Computed values

## V3N2(0001) surface (space group R-3c, no. 167), thickness t = 9.4 Å
HSE06 hybrid DFT results
density of states within about 0.2 eV of the Fermi level: 0.446 states/eV per atom

## Ti7Cr6(10-11) surface (space group R-3m, no. 166), thickness t = 8.2 Å
HSE06 hybrid DFT results
density of states within about 0.2 eV of the Fermi level: 0.688 states/eV per atom

## Sc4IrCu2Zn(10-10) surface (space group R-3m, no. 166), thickness t = 5.3 Å
r2SCAN meta-GGA results
density of states within about 0.2 eV of the Fermi level: 0.819 states/eV per atom

## RhZnSb (space group F-43m), (110) surface, 4.3 Å film
DFT (PBEsol) results
remark: doubtful
density of states within about 0.2 eV of the Fermi level: 0.736 states/eV per atom

## Nb2B3(001) surface (space group Cmcm, no. 63), thickness t = 7.8 Å
HSE12s results
density of states within about 0.2 eV of the Fermi level: 0.214 states/eV per atom

## Ta5Ru6Cu(001) surface (space group Immm, no. 71), thickness t = 6.6 Å
HSE06 hybrid DFT results
density of states within about 0.2 eV of the Fermi level: 0.625 states/eV per atom

## IrB, (11-20) film, about 14 Å thick, with Rh for the outermost Ir
r2SCAN meta-GGA results
density of states within about 0.2 eV of the Fermi level: 0.450 states/eV per atom

## ZrNb3C3(11-20) surface (space group R3m, no. 160), thickness t = 4.7 Å
r²SCAN+SOC results
density of states within about 0.2 eV of the Fermi level: 0.629 states/eV per atom

## PtPdNi2(11-20) surface (space group R-3m, no. 166), thickness t = 5.3 Å
DFT (PBEsol) results
density of states within about 0.2 eV of the Fermi level: 1.900 states/eV per atom
spin polarisation near the Fermi level: -53.38 %
largest spin moment on one atom: 0.861 μB

## UPt3 (space group P63/mmc), (0001) surface, 7.4 Å film
HSE06 hybrid DFT results
density of states within about 0.2 eV of the Fermi level: 0.111 states/eV per atom
spin polarisation near the Fermi level: 4.32 %
largest spin moment on one atom: 1.922 μB

## YMoO3(001) surface (space group Pnma, no. 62), thickness t = 10.4 Å
DFT-LDA results
remark: not the ground state
density of states within about 0.2 eV of the Fermi level: 0.761 states/eV per atom
spin polarisation near the Fermi level: 11.57 %
largest spin moment on one atom: 1.490 μB

## Ni3GeSi (space group P-6m2, no. 187)
r²SCAN+rVV10 results
density of states within about 0.2 eV of the Fermi level: 0.423 states/eV per atom

## ScHfIr2, (100) film, parent-cubic {110} orientation, with a thickness of about 9 Å
DFT-LDA results
density of states within about 0.2 eV of the Fermi level: 0.594 states/eV per atom

## LaZnSi (space group P-6m2, no. 187)
AM05 results
density of states within about 0.2 eV of the Fermi level: 0.845 states/eV per atom
mean Fermi velocity: 2.983 10⁵ m/s

## Pt2Sn3 (space group R-3c, no. 167)
r²SCAN+SOC results
remark: doubtful
density of states within about 0.2 eV of the Fermi level: 0.310 states/eV per atom

## Pd4Au3, (001) film, parent-cubic {110} orientation, thickness of about 10 Å, with replacement of the outermost palladium by silver
DFT (PBEsol) results
density of states within about 0.2 eV of the Fermi level: 0.433 states/eV per atom